| Compound | Case | Method | Remark | Result |
|---|---|---|---|---|
| (110) face of bare tantalum | ordered monolayer of the carboxylic acid C5H10O2 (R-COOH → RCOO* + ½ H2, R = butyl) | rev-vdW-DF2 | not checked against measurements; a small difference, which magnifies errors; at one density or more, a carboxylate has bent over, and binds through its carbon too | reaction energy per added molecule (on going from 3.72 to 4.35 per nm², negative if favourable) -2.6 eV; reaction energy per added molecule (on going from 4.35 to 5.21 per nm², negative if favourable) -2.8 eV |
| bare rutile SnO2(110) | ordered monolayer of the sulfonic acid C6H6O3S (R-SO3H → RSO3* + H*, R = phenyl, H* on a surface anion) | rev-vdW-DF2 | not checked against measurements; sensitive to the slab's thickness; a small difference, which magnifies errors; at one density or more, not every molecule is bonded to the surface | reaction energy per added molecule (on going from 3.11 to 4.66 per nm², negative if favourable) -0.9 eV |
| adsorbate-free RuO2(110) | ordered monolayer of the amine C8H19N (R-NH2 → RNH2*, R = octyl) | rev-vdW-DF2 | not checked against measurements; r2SCAN+rVV10's magnetism here may be an artefact; a small difference, which magnifies errors; at one density or more, without spin, though the layer may be magnetic | reaction energy per added molecule (on going from 2.55 to 3.40 per nm², negative if favourable) -1.7 eV; reaction energy per added molecule (on going from 3.40 to 5.10 per nm², negative if favourable) -0.9 eV |
| adsorbate-free AlN(10-10) | ordered monolayer of the carboxylic acid C5H10O2 (R-COOH → RCOO* + H*, R = butyl, H* on a surface anion) | rev-vdW-DF2 | not checked against measurements; a small difference, which magnifies errors | reaction energy per added molecule (on going from 2.59 to 3.24 per nm², negative if favourable) -4.8 eV; reaction energy per added molecule (on going from 3.24 to 4.32 per nm², negative if favourable) -2.5 eV |
| adsorbate-free MgO(100) | ordered monolayer of the amine C8H19N (R-NH2 → RNH2*, R = octyl) | rev-vdW-DF2 | not checked against measurements; a small difference, which magnifies errors | reaction energy per added molecule (on going from 3.25 to 3.79 per nm², negative if favourable) -1.2 eV; reaction energy per added molecule (on going from 3.79 to 4.55 per nm², negative if favourable) -1.4 eV |
| (111) face of bare iridium | ordered monolayer of the sulfonic acid C6H6O3S (R-SO3H → RSO3* + ½ H2, R = phenyl) | rev-vdW-DF2 | not checked against measurements; a thicker slab probably binds a little more strongly; a small difference, which magnifies errors | reaction energy per added molecule (on going from 3.93 to 4.49 per nm², negative if favourable) -1.1 eV; reaction energy per added molecule (on going from 4.49 to 5.24 per nm², negative if favourable) -1.5 eV |
| bare rutile TiO2(110) | ordered monolayer of the alcohol C18H38O (R-OH → RO* + H*, R = octadecyl, H* on a surface anion) | rev-vdW-DF2 | not checked against measurements; sensitive to the slab's thickness; a small difference, which magnifies errors; at one density or more, not every molecule is bonded to the surface; at one density or more, protons moved, so the layer isn't quite the equation's product | reaction energy per added molecule (on going from 3.49 to 5.23 per nm², negative if favourable) -1.6 eV |
| (111) face of bare platinum | ordered monolayer of the alkyne C20H38 (R-C≡CH → RCC* + ½ H2, R = octadecyl) | optB88-vdW on rev-vdW-DF2 geometries | not checked against measurements; a small difference, which magnifies errors; at one density or more, includes a rearrangement of the surface | reaction energy per added molecule (on going from 3.75 to 4.28 per nm², negative if favourable) -3.1 eV; reaction energy per added molecule (on going from 4.28 to 5.00 per nm², negative if favourable) -3.2 eV |
| clean alpha-Al2O3 (0001) | ordered monolayer of the phosphonic acid C7H9O3P (R-PO(OH)2 → RPO3H* + H*, R = benzyl, H* on a surface anion) | BEEF-vdW on rev-vdW-DF2 geometries | not checked against measurements; a small difference, which magnifies errors; at one density or more, protons moved, so the layer isn't quite the equation's product; at one density or more, the molecules pull a cation off the surface, and may etch it; at one density or more, includes a rearrangement of the surface | reaction energy per added molecule (on going from 3.41 to 5.11 per nm², negative if favourable) -0.5 eV |
| (111) face of bare aluminum | ordered monolayer of the sulfonic acid C4H10O3S (R-SO3H → RSO3* + ½ H2, R = butyl) | r2SCAN+rVV10 on rev-vdW-DF2 geometries | not checked against measurements; a thicker slab binds a little more weakly; a small difference, which magnifies errors | reaction energy per added molecule (on going from 3.63 to 4.15 per nm², negative if favourable) -2.5 eV; reaction energy per added molecule (on going from 4.15 to 4.84 per nm², negative if favourable) -1.5 eV |
| (110) face of bare copper | ordered monolayer of the phosphonic acid C4H11O3P (R-PO(OH)2 → RPO3H* + ½ H2, R = butyl) | r2SCAN+rVV10 on rev-vdW-DF2 geometries | not checked against measurements; a thicker slab binds a little more weakly; a small difference, which magnifies errors | reaction energy per added molecule (on going from 3.19 to 3.72 per nm², negative if favourable) -3.1 eV; reaction energy per added molecule (on going from 3.72 to 4.46 per nm², negative if favourable) -2.6 eV |
| bare Au(111) | ordered monolayer of the alkyne C8H6 (R-C≡CH → RCC* + ½ H2, R = phenyl) | r2SCAN+rVV10 on rev-vdW-DF2 geometries | not checked against measurements; without the herringbone reconstruction; a small difference, which magnifies errors | reaction energy per added molecule (on going from 3.43 to 3.92 per nm², negative if favourable) -0.1 eV; reaction energy per added molecule (on going from 3.92 to 4.58 per nm², negative if favourable) -0.6 eV |